SiO2(101) (α-cristobalite, single SiOH: 4.9 nm⁻²), Si atom (in C3H8Si; bonded to 3 C, and to O of the surface) of the adsorbed product of the step O-SiMe3* + H → O-SiMe2(CH2)* + H2 (earlier: SiMe3(NMe2) binds at O-H and loses NMe2 as HNMe2), coverage 0.61 × 10¹⁴ cm⁻²; PBEsol ΔSCF on r2SCAN+rVV10 geometries (remark: not checked against measurements; the product may have lower forms); Si 2p3/2 binding energy minus that of Si coordinated by one N and 3 C in gas-phase N-(trimethylsilyl)dimethylamine: 0.75 eV
Mo(110) slab with a p(2×1) array of O adatoms in threefold-coordinated hollows (½ monolayer), Si atom (bonded to 2 C and 2 N, and to O of the surface) of intact adsorbed SiMe2(NMe2)2, coverage 0.89 × 10¹⁴ cm⁻²; RPBE ΔSCF on r2SCAN+rVV10 geometries (remark: not checked against measurements); core-level Si 2p3/2 binding-energy shift (relative to Si bonded to 2 N and 2 C in gaseous SiMe2(NMe2)2, after adding the adsorbate-free surface's work function): 0.34 eV
Ir(111), with a quarter layer of O in fcc hollows (2×2), Si atom (bonded to N and 3 C) of intact adsorbed SiMe3(NMe2), coverage 0.98 per nm²; RPBE ΔSCF on r2SCAN+rVV10 geometries (remark: not checked against measurements; at best metastable, as a reacted form is lower; the hole is probably overscreened in this small cell); core-level Si 2p3/2 binding-energy shift (relative to Si bonded to N and 3 C in gaseous SiMe3(NMe2), after adding the adsorbate-free surface's work function): 0.16 eV
hydroxylated monoclinic ZrO2(-111), with 4.5 bridging OH per nm², Si atom (in Cl2HSi; bonded to H and 2 Cl, and to 2 O of the surface) of reacted SiHCl3 (split into Cl2HSi (on O and Zr) and Cl (on Zr)), coverage 0.75 per nm²; r2SCAN ΔSCF on r2SCAN+rVV10 geometries (remark: not checked against measurements; other products may be lower); EB(Si 2p3/2) − EB(Si 2p3/2 of gaseous SiHCl3, site bonded to H and 3 Cl): -2.49 eV; initial-state part of the Si 2p3/2 shift (relative to Si bonded to H and 3 Cl in gaseous SiHCl3): -1.02 eV; final-state (screening) part of the Si 2p3/2 shift (relative to Si bonded to H and 3 Cl in gaseous SiHCl3): -1.47 eV